Simulation summary

Calculations on Be-doped CuGaSe2 (10^19 cm⁻³) grown at 880 °C with an anion share of 0.62 and a Cu share of 1 with HSE (33% exact exchange) defect energies with mass action yield a dopant chemical potential relative to saturation of -0.447 eV. Calculations on Br-terminated Si-face 3C-SiC(111) under −2.5% strain with GGA-PBEsol yield a grafting reaction energy of 0.383 eV per site. With r²SCAN, we obtain for Rh6Sn5B2 (No. 189) a density ρ of 9.71 g/cm³, an E_hull (compound itself excluded from the hull) of -13 meV atom⁻¹, a cohesive energy of the solid of 5.19 eV atom⁻¹ and a DOS at EF of 0.25 per eV per atom. With r²SCAN, we obtain for CdSeO4 (cadmium selenate) (No. 31) a net spin moment of 0.00 μ_B/atom.